Calculations on TaW2Ge (space group Ama2) with SevenNet-0 (machine-learned potential) yield an enthalpy of formation of -0.16 eV per atom.
With PET-OMat-S (machine-learned potential), we obtain for Ag2AuCu5 (space group Amm2) a bulk modulus K of 124 GPa.
Calculations on hexagonal CuAl3 (space group P63/mmc) (using the RhAl3 cell parameters) with PBEsol yield a N(E) within ~0.2 eV of EF of 0.401 states/eV per atom.
Calculations on lacunar spinel Nb4GaS8 (at 2 GPa) with HSE06 yield a N(E) within ~0.4 eV of EF of 0.420 states/eV per atom.
With PBE0, we obtain for rhombohedral Li2CaPbCl6 (space group R3) (+1.5% [0001] uniaxial strain) a computed lowest direct band-gap energy E_dir of 6.020 eV.
With r²SCAN, we obtain for Mn3Pb (space group P63/mmc) (at 2 GPa) a unit-cell parameter a of 5.910 Å, a cell parameter along the c axis of 4.643 Å, a density of 8.797 g/cc, a ⟨dNN⟩ of 2.832 Å and a mean distance between the lead site and the 12 closest atoms of 2.946 Å.
Calculations on MgHg4Se2Te3 (space group I-4m2) with PBEsol yield a bulk modulus K of 44 GPa.
With PBEsol, we obtain for monoclinic ordered MgPbP1.5As0.5 (space group C2) (using the Mg2Sn2P3As cell parameters) a G_VRH of 19.39 GPa, a VRH Young's modulus of 52.76 GPa, a Poisson's ratio (Hill) of 0.361, a longitudinal acoustic velocity (polycrystalline average) of 4.158 km s⁻¹ and a shear sound speed (polycrystalline) of 1.942 km s⁻¹.